Computed values

compound & symmetry & theory & remark & E_form [eV/atom] \\
\hline
NbAg5 & P4/mmm & WC & doubtful: it includes the strain energy of another functional's geometry & 0.10 \\